| formula | symmetry | case | theory | energy relative to the unstrained cell [meV/atom] | mean in-plane stress, positive in tension [GPa] |
|---|---|---|---|---|---|
| AlGaO₃ | Pmn2₁, #31 | +1% (001) biaxial strain, out-of-plane dimension fixed | PBEsol | 0.646 | 1.357 |
| B₄Fe₂Mo | Immm, #71 | (100)-plane biaxial strain: +1.5% | PET-OMat-S (machine-learned potential) | 6.713 | 8.355 |